DFT results

GGA-PBEsol run on N-doped Pca2₁ ZrO₂ with N substituting on 3.12% of the anion sublattice and compensating O vacancies on 1.56% of O sites, (001)-oriented film, -2% biaxial strain, Zr₃₂O₆₁N₂ supercell (remark: not checked against measurements) finished: average low-frequency dielectric constant at constant strain = 24.7, out-of-plane static dielectric constant at fixed strain = 27.5, mean high-frequency relative permittivity = 5.62, static dielectric constant along the long a axis at fixed strain = 21.3, static relative permittivity εr along the b axis at constant strain = 25.3, static dielectric constant along the polar c axis at fixed strain = 27.5
r²SCAN+rVV10//rev-vdW-DF2 run on CH₂C(O)CHC(CH₂)O on Pt(111) (remark: the same calculation in rev-vdW-DF2 missed its lab check) finished: ΔEf (vs. CH₄(g), H₂O(g), H₂(g)) = 5.65 eV
RPBE run on S at the Σ7 (321)/[-111] symmetric tilt GB in bcc Mo, one segregated atom for every 0.93 nm² of boundary (remark: the same calculation in r2SCAN missed its lab check) finished: minimum segregation energy over all sites, relative to a substitutional site in bulk Mo (negative if bound) = -2.19 eV
PBEsol + Landauer transport run on O-doped (11-24)[1-100] symmetric tilt grain boundary in hcp Ru, interstitial solute, areal density 1.55 nm⁻² (remark: the same calculation in r2SCAN missed its lab check on pure metals' clean boundaries; may not be converged) finished: excess specific resistance relative to the clean boundary = -0.079 fΩ m², specific resistance = 0.662 fΩ m², mean electron reflectance = 53.8 %, ballistic Landauer conductance per unit area = 0.8121 ×10¹⁵ S/m²
transition-state theory on PBE0-D3(BJ) run on gas-phase reaction BH2(iPr) → BH3 + propene (remark: not checked against measurements; the saddle lies below the separated products) finished: decadic logarithm of k∞ in s⁻¹ at a temperature of 200 °C = 2.2, decadic logarithm of k∞ in s⁻¹ at a temperature of 300 °C = 4.9, decadic logarithm of k∞ in s⁻¹ at a temperature of 400 °C = 6.7
r²SCAN+rVV10 run on tetragonal (P4mm) PbTiO₃(001) sandwiched between RuO₂-terminated SrRuO₃(001) electrodes under short-circuit conditions, 17 cation planes thick, ending in PbO, cubic perovskite SrRuO3 strained to fit the film, abrupt single-domain model, with Sr in place of all the outermost cations at its top interface, polarized away from the top interface (remark: not checked against measurements; a band edge is near the Fermi level in r2SCAN+rVV10, so carriers may spill into the film) finished: film-center-to-bulk ratio of out-of-plane polarization = 59 %
PBE0-D3(BJ)/SMD//B3LYP-D4 with no outer waters run on aqueous conversion of [Bi(C2H8N2)(H2O)5]³⁺ (distorted pentagonal bipyramidal, singlet, ligand bound by 2 amine N) to [Bi(C2H9N2)(OH)(H2O)4]³⁺ (pentagonal pyramidal, singlet, ligand bound by 1 amine N, protonated at amine N), balanced by liquid water; ligand, in any protonation state: ethylenediamine (remark: not checked against measurements) finished: ΔG°(25 °C) = 6.1 kJ/mol
r²SCAN ΔSCF on r²SCAN+rVV10 geometries run on (101) surface of α-cristobalite SiO₂ with a single-silanol density of 4.9 nm⁻², surface O atom (bonded to Si, and to W of the adsorbate; 0.1 Å above the adsorbate-free surface's top heavy atom) beside the adsorbed product of the step O-WF5* + NH3 → O-WF4(NH2)* + HF (earlier: WF6 binds at O-H and loses F as HF), surface coverage 0.61 nm⁻² (remark: its lab check passed, but had no case like this; the product may have lower forms) finished: binding energy Eb of the oxygen 1s level with respect to the vacuum level of the surface without adsorbates (calibrated to one measured line) = 538.44 eV, O 1s relative binding energy (substrate line set to zero) = 0.47 eV, initial-state contribution to the substrate-referenced oxygen 1s binding-energy shift = 1.19 eV, ΔBE_final(O 1s) vs. substrate peak = -0.72 eV